According to r2SCAN, Fe2As2O7 [P1] has an E_f of -1.40 eV atom⁻¹.
According to PBE, MgRh7H2 [Fm-3m] has an E_f of -0.13 eV atom⁻¹.
According to r2SCAN+U, V2P2O7 [C2/m] has an E_f of -2.46 eV atom⁻¹.
According to r2SCAN, Cs2Sr2W2O9 [P-3m1] has an E_f of -2.61 eV atom⁻¹.
At the r2SCAN+rVV10 level, LiFeF4 [I41md] shows an E_f of -2.83 eV atom⁻¹.
According to r2SCAN+rVV10, Pa2ZrO5S2 [P3m1] has an E_f of -3.23 eV atom⁻¹.
At the r2SCAN+rVV10 level, FeI3 [R-3] shows an E_f of -0.29 eV atom⁻¹.
At the r2SCAN level, LuRu2Al [Fm-3m] shows an E_f of -0.48 eV atom⁻¹.
At the r2SCAN level, NaCu2P [Cmcm] shows an E_f of -0.29 eV atom⁻¹.
At the r2SCAN level, TiTaB4 [P6/mmm] shows an E_f of -0.93 eV atom⁻¹.
According to PBE, Li2CoAl2 [I4/mmm] has an E_f of -0.30 eV atom⁻¹.
At the r2SCAN level, Ba3In2UO9 [P-3m1] shows an E_f of -2.84 eV atom⁻¹.